gaseous TeH(OMe)⁻, doublet, anion of: hydrido(methoxo)tellurium by ωB97X-D3(BJ) -> distance between the central Te atom and a coordinating H atom 1.657 angstrom, Te–O interatomic distance 2.394 angstrom, θ(H–Te–O) 80 °
ferroelectric NbLiO₃ (R3c, #161), Znᵢ by DFT-HSE06 (remark: the guest may have taken a host atom's site) -> r_min(Zn–O), charge state q = +2 2.00 angstrom, r_min(Zn–O), charge state q = +1 2.00 angstrom
hcp Ca, structure optimized with r2SCAN by DFT-r2SCAN -> areal ballistic conductance for transport normal to the (0001) plane 0.488 ×10¹⁵ S/m², areal ballistic conductance for transport normal to the (101̄0) plane 0.424 ×10¹⁵ S/m², areal ballistic conductance for transport normal to the (112̄0) plane 0.429 ×10¹⁵ S/m², areal ballistic conductance for transport normal to the (101̄1) plane 0.455 ×10¹⁵ S/m²
isolated Rh⁰–Bi⁰ atom pair, lowest-energy electronic solution found, vs. two non-interacting atoms by scalar-relativistic PBE0 (remark: not checked against measurements) -> pair interaction energy at an interatomic distance of 0.4 Å 8309.5 eV, pair interaction energy at an interatomic distance of 0.45 Å 5810.9 eV, pair interaction energy at an interatomic distance of 0.5 Å 4197.3 eV, pair interaction energy at an interatomic distance of 0.6 Å 2348.7 eV, pair interaction energy at an interatomic distance of 0.7 Å 1362.3 eV, pair interaction energy at an interatomic distance of 0.8 Å 808.5 eV
ferroelectric orthorhombic HfO₂, Kᵢ, at the global minimum of its migration energy profile by DFT-PBEsol (remark: a rival form or path lies close; not checked against measurements) -> lowest principal value of the defect elastic dipole, q = +1, Fermi energy at the valence-band maximum (expansion positive) 15.0 eV, median eigenvalue of Pij for q = +1 and EF = Ev (positive = lattice expansion) 24.6 eV, highest elastic dipole principal value for the defect with charge +1, Fermi level at the top of the valence band (expansion positive) 32.1 eV
α-AlF3(11-20), top Al atom (originally bonded to 5 F) carrying 2 CH3 (the surface has 2 F fewer), 1.39 nm² cell by r2SCAN+rVV10 (remark: a state may be metastable) -> Bader atomic charge of Al 2.47 e, total Bader charge on the ligands -1.49 e, Δz(Al), outward positive 0.92 angstrom, shortest bond length between the Al atom and the surface 1.85 angstrom, remaining back-bond count of the Al atom to the surface 2
wurtzite AlN with In on 33.3% of the cation sites, stress-free, one quasi-random Al32In16N48 cell, single domain by r2SCAN+rVV10 (remark: not checked against measurements) -> elastic stiffness C11 328 GPa, elastic stiffness C12 130 GPa, elastic stiffness C13 105 GPa, elastic stiffness C33 333 GPa, elastic stiffness C44 89 GPa
the aqueous cleavage of the Si-N bond of SiF3-NH2 (a cluster model of silicon nitride) by water, 3 further explicit waters, in pure water, associative path by DLPNO-CCSD(T)/CBS//B3LYP-D4 plus ωB97M-V/SMD solvation (remark: this method missed its lab check; no saddle was found, so a constrained structure stands in for it) -> activation free energy from the separated reactants to the first transition state (Si–O bond formation) at 25 °C 24.1 kJ/mol